First-principles data

formula	space group	case	theory	remark	result
Ge₃SiO₈	R3̄	-	DFT (PBEsol)	doubtful	hole mass (harmonic mean over directions) 0.873 m_e
demicheleite-(Br) (bismuth thiobromide)	Pnma	-	r2SCAN+D3(BJ)	-	hole mass (harmonic mean over directions) 0.815 m_e
YAlGaN3	P3m1	-	DFT-LDA	-	hole mass (harmonic mean over directions) 0.582 m_e
Sb₂AsPSe₈	-	atomically thin sheet	DFT (PBEsol)	doubtful: the gap is so narrow that the bands may be inverted	hole mass (harmonic mean over directions) 0.461 m_e
YAlN₂	P4/mmm	-	DFT (PBEsol)	-	hole mass (harmonic mean over directions) 0.180 m_e
Ni3WO6	R3	-	DFT (PBEsol)	-	hole mass (harmonic mean over directions) 1.977 m_e; largest spin moment on one atom 1.424 μB
SnGeSeTe	Pmn2₁	biaxial ε∥ = +1.5%, (010) plane	rev-vdW-DF2	-	hole mass (harmonic mean over directions) 0.241 m_e; energy relative to the unstrained cell 2.882 meV/atom; mean in-plane stress, positive in tension 1.139 GPa
CsKPb₂Br₆	P4/mmm	-	DFT (PBEsol)	-	hole mass (harmonic mean over directions) 0.138 m_e
PbHfO₃ (lead hafnium oxide)	Amm2	(100) plane strained biaxially by +2.4%, remaining dimensions unchanged	r2SCAN meta-GGA	-	hole mass (harmonic mean over directions) 0.631 m_e; energy relative to the unstrained cell 15.78 meV/atom; mean in-plane stress, positive in tension 7.104 GPa
ScCuOSe	Pmm2	-	optB88-vdW	doubtful: the gap is so narrow that the bands may be inverted	hole mass (harmonic mean over directions) 1.597 m_e
CsReSe4	I41/amd	-	DFT (PBEsol)	-	hole mass (harmonic mean over directions) 0.711 m_e
SrAl2ZrO6	R32	-	DFT (PBE)	doubtful	hole mass (harmonic mean over directions) 1.976 m_e
Mg₃Cd₂O₅	Immm	(001) plane strained biaxially by +3%, remaining dimensions unchanged	DFT-LDA	-	hole mass (harmonic mean over directions) 1.594 m_e; energy relative to the unstrained cell 20.23 meV/atom; mean in-plane stress, positive in tension 9.483 GPa
SnGe₂Si₃N₈	Pm	biaxial ε∥ = +3.6%, (001) plane	DFT (PBEsol)	doubtful	hole mass (harmonic mean over directions) 1.436 m_e; energy relative to the unstrained cell 23.13 meV/atom
La₂ScAlO₆	P4/mmm	-	DFT (PBE)	-	hole mass (harmonic mean over directions) 0.755 m_e
TiSiO4	Cmmm	-	DFT (PBE)	-	hole mass (harmonic mean over directions) 1.898 m_e; shear modulus (Hill average) 144.5 GPa; Young's modulus (Hill average) 359.9 GPa
MgZrO₃ (magnesium zirconium trioxide)	Cm	-	vdW-DF2	doubtful	hole mass (harmonic mean over directions) 4.059 m_e
YSc₂BN₄	Cm	external pressure of 6 GPa	AM05	-	hole mass (harmonic mean over directions) 0.712 m_e
MoSSe	P-6m2	-1.5% uniaxial strain along [11-20], other dimensions held	r2SCAN+rVV10	-	hole mass (harmonic mean over directions) 0.782 m_e
BaPbHf₂O₆	P4/mmm	-	DFT (PBE)	doubtful	hole mass (harmonic mean over directions) 1.403 m_e
rhombohedral BaTiO3	R3m	-	DFT-LDA	doubtful	hole mass (harmonic mean over directions) 1.120 m_e
Ag5PS4	Cmc21	-	DFT (PBEsol)	-	hole mass (harmonic mean over directions) 0.715 m_e
InGa₂AlAs₄	P4̄m2	uniaxial strain ∥ [100]: -2.4%	DFT (PBEsol)	-	hole mass (harmonic mean over directions) 0.069 m_e; energy relative to the unstrained cell 4.459 meV/atom; uniaxial stress, positive in tension -2.516 GPa
In₄SiGe₃O₁₄	R3̄m	uniaxial strain ∥ [11̄00]: -1%	r2SCAN meta-GGA	doubtful	hole mass (harmonic mean over directions) 3.989 m_e